Task: estimate the r2SCAN on HSE06 geometries result for Pt on Al's site in alpha-Al2O3 [R-3c] (charge -2, spin 1/2, about C1 symmetry, nucleus: O with 3 Al at 1.79 to 1.88 Å and 1 Pt at 2.12 Å, 2.12 Å from the atom with the most spin) (remark: this charge is never the stable one).
Answer: e²qQ/h for ¹⁷O 1.60 MHz and Voronoi atomic spin population ρ 0.094 electrons

Q: What does DFT-r2SCAN give for N on O's site next to Si on Hf's site in HfO2 [Pca21] (charge +1, at a 3-fold site of O, C1 symmetry, local vibrational mode: the 2nd highest of 3, mainly a stretch of O-Si) (remark: its lab check passed, but had no case like this)?
A: The ²⁸Si→³⁰Si isotope shift of the harmonic frequency for the defect's Si atom is -6.1 cm-1 and the ¹⁶O → ¹⁸O isotope shift of the harmonic frequency for an O atom 1.66 Å from the defect Si atom is -22.3 cm-1.

Q: What does DFT-r2SCAN give for an In atom (with a share of the trapped electrons; neighbours O at 2.07, 2.11, 2.26 and 2.28 Å; nearest metal In at 3.14 Å; 1.95 Å from the defect) at an O vacancy (charge 0; the missing O was bonded to 4 In; nearest metals In at 2.0 Å, In at 2.2 Å, In at 2.5 Å, In at 2.5 Å and In at 3.4 Å) in In2O3 in the amorphous phase (remark: a learned potential made the glass; it may ionize in a larger cell)?
A: The number of s electrons gained within the atom's sphere on introducing the defect is 0.10.

Task: estimate the PBEsol on r2SCAN+rVV10 geometries result for the Ru/o-Hf0.5Zr0.5O2/Ru stack in short circuit ((111)-oriented Pca2_1 film, (0001)-oriented metal) (6 cation planes thick, ordered alloy, hcp Ru strained to fit the film, abrupt single-domain model, polarization counted from cubic fluorite, with Ge in place of all the outermost cations at its top interface, polarized toward the top interface) (remark: the same calculation in HSE06 missed its lab check; the film became distorted at an interface).
Answer: E_C − E_F at the interface that the polarisation points away from 1.56 eV, electron barrier height for polarization directed toward the interface 2.00 eV, hole Schottky barrier height with polarization pointing away from the interface 2.44 eV and depth of the valence-band maximum below the electrode Fermi level (P toward the interface) 2.01 eV

Q: What does harmonic transition-state theory on optB88-vdW//rev-vdW-DF2 give for splitting of Hf(HI)(NH)I3* into Hf(NH)I3* + HI* on the mixed hafnium/nitrogen-terminated HfN(100) surface (remark: the same calculation in rev-vdW-DF2 missed its lab check on barriers; freeing the products takes more than this barrier; a reactant or product has no intact minimum)?
A: The log10 of the forward rate constant in s⁻¹ at 200 °C is 10.4, the log10 of the forward rate constant in s⁻¹ at 300 °C is 10.8 and the log10 of the forward rate constant in s⁻¹ at 400 °C is 11.0.

Task: estimate the RPBE ΔSCF on r2SCAN+rVV10 geometries result for a surface Ta atom (bonded to 4 N, and to C of the adsorbate; 0.7 Å below the adsorbate-free surface's top heavy atom; one of 2 alike) beside reacted CF (split into C (on N and Ta) and F (on Ta)) on uncovered, distorted (100) face of TaN in its cubic phase (0.65 nm⁻² coverage) (remark: its lab check passed, but had no case like this; the thin slab distorts; the surface is metastable, as it has a lower form; the slab is probably too thin, so it may be 0.4 eV off; other products may be lower).
Answer: E_B(Ta 4f7/2) − E_B(substrate Ta 4f7/2) -0.43 eV

Task: estimate the optB88-vdW on rev-vdW-DF2 geometries result for an ordered monolayer of the phosphonic acid C12H27O3P (R-PO(OH)2 → RPO3* + H2, R = dodecyl) on bare Pt(111) (remark: this kind of calculation missed its lab check).
Answer: surface density that minimises the energy per adsorbed molecule (3.75, 4.28 and 5 compared) 4.28 molecules/nm²

Q: What does r2SCAN ΔSCF on r2SCAN+rVV10 geometries give for a C atom (bonded to H, 2 C and Hf; one of 5 alike) of intact adsorbed HfCp(NMe2)3 on adsorbate-free Cu(100) (0.99 nm⁻² coverage) (remark: not checked against measurements)?
A: The initial-state part of the C 1s shift (relative to C bonded to H, 2 C and Hf in gaseous HfCp(NMe2)3, after adding the adsorbate-free surface's work function) is 1.79 eV.

Q: What does r2SCAN+rVV10//rev-vdW-DF2 give for the reaction C2H2* → CHC* + H* on Rh(100) (remark: not checked against measurements)?
A: The reaction energy at infinite separation of the adsorbed species is -0.01 eV.

Task: estimate the r2SCAN+rVV10 result for the clean W(110) surface after uptake of 4.7 I atoms/nm² (0.85 nm² surface cell).
Answer: mean Bader charge of added I bonded to 3 W -0.43 e and mean I-W bond length for added I bonded to 3 W 2.869 Å

Task: estimate the DFT-r2SCAN result for interstitial H near the interface of amorphous Al2O3 on ZnO(11-20) (4.2 Å into the amorphous Al2O3 from interface 2, bonded to 1 O at charge +1, bonded to 1 Al at charge -1) (remark: one site in one model; one charge is only metastable; includes a wider rearrangement of the stack; not converged with the cell's size; the same calculation in HSE06 missed its lab check).
Answer: E(+1/-1) − E_V, with E_V of ZnO 2.79 eV

Q: What does DFT-r2SCAN give for a Si vacancy defect near the (001) Si/Si3N4 interface (Si side of interface 1, d = 1.2 Å) (remark: one site in one model; shallow levels aren't counted; includes a wider rearrangement of the stack; the carrier is trapped on other atoms nearby; its rebonding leaves an atom further out short of a bond)?
A: The ground-state charge state in the p-type limit (E_F at the Si VBM) is 0.00 e and the thermodynamically stable charge state for E_F at the Si CBM is -1 e.

Task: estimate the DFT-r2SCAN result for Cl interstitial migration in IrSi [Pnma, no. 62] (remark: not checked against measurements; the small cell strains the interstitial, raising its energy; the small cell strains the saddle, raising its energy).
Answer: migration energy for three-dimensional diffusion excluding zero-point energy 1.30 eV and activation barrier for 3D migration including zero-point vibrational energy 1.28 eV

Q: What does DFT-r2SCAN give for Ni at the coincidence interface of Ir(111) with cubic (3C) SiC(111) terminated by Si (substituting on the most open Ir site, one solute atom per 0.77 nm², matched at 4:3 surface cells, rotated by 30°, SiC strained by 1.9% and 1.9%) (remark: not checked against measurements; an idealized interface, with no sites tried inside the SiC)?
A: The segregation energy relative to a substitutional site in bulk Ir (negative = favorable segregation) is -0.31 eV.

Task: estimate the r2SCAN+rVV10 result for isolated Zr atom on free-standing monolayer h-BN with a 55-77 Stone-Wales defect (adsorbed from below) (remark: the atom heals the defect).
Answer: atoms-in-molecules (AIM) charge on Zr 0.92 e, atomic moment of zirconium by Hirshfeld analysis 1.70 μ_B, total spin moment M_tot 2 μ_B, shortest Zr–N interatomic distance 2.31 Å and shortest Zr–B interatomic distance 2.32 Å

Task: estimate the r2SCAN+rVV10 on rev-vdW-DF2 geometries result for an ordered monolayer of the carboxylic acid C5H10O2 (R-COOH → RCOO* + H*, R = butyl, H* on a surface anion) on bare GaN(10-10) (2.43 molecules per nm², 2 per cell) (remark: this kind of calculation missed its lab check; such changes were mostly too negative).
Answer: ΔΦ (vacuum level shift, no band bending) -1.36 eV